[PET-OMat-S (machine-learned potential)] tetragonal NiSc₂Mg (P4/mmm): lowest optical phonon at the zone centre (negative if imaginary) = 131.1 cm⁻¹
[DFT-r2SCAN] HfNbTi3C5 (R3m), W substituting for Ti (site 3 of 3), 1 in 12: lattice constant a = 3.134 Å, lattice constant c = 38.23 Å, mean distance from the doped site to its 6 nearest neighbours = 2.179 Å, change in volume per atom = -0.062 %